Simulation summary

Formula	System	Functional	Remark	Frozen-atom removal energy (to take neutral Cl far away with every atom frozen) [eV]
HCl-modified a-InGaZnO4 (1.7 HCl per nm² added to the bare surface)	recoil ejection of Cl from the surface, kick along the outward normal to the Cl atom, which has 1 Cl-Ga bond to the surface and lies 0.61 Å below the highest atom, 1.16 nm² cell at 0 K	HSE06 on r2SCAN geometries	not checked against measurements; a learned potential made the glass	4.39